Computed values

Q: What does r2SCAN give for a Ga atom (bonded to 4 O; 3.08 Å from the defect) (the lower in coupling of 2 such) at an O vacancy holding two H (charge 0; as two H on metals; the missing O was bonded to 2 In and 2 Ga; nearest metals Ga at 1.8 Å, In at 2.1 Å, Ga at 2.4 Å, In at 2.5 Å and In at 3.6 Å) in a-InGaZnO4 obtained at a quenching rate of 270 K ps⁻¹ (remark: such values missed their lab check; a learned potential made the glass)?
A: The C_Q (e²qQ/h) of ⁷¹Ga is 14.6 MHz and the quadrupole asymmetry parameter η is 0.53.